{"compound": "2H-aluminum nitride", "system": "Ge replacing Al (Ge_Al)", "method": "DD-RSH-CAM", "remark": "this method missed its lab check", "highest stable charge [e]": 1, "lowest stable charge [e]": -1}
{"compound": "orthorhombic germanium selenide", "system": "C replacing Se (C_Se)", "method": "DD-RSH-CAM", "remark": "a further charge may be stable", "highest stable charge [e]": 0.00, "lowest stable charge [e]": -2}